Calculated properties

## HgK$_2$SiTe$_4$ (I$\bar{4}$2m), under uniaxial strain of +0.75% in the [001] direction
MVS results
theoretical smallest direct gap: 1.692 eV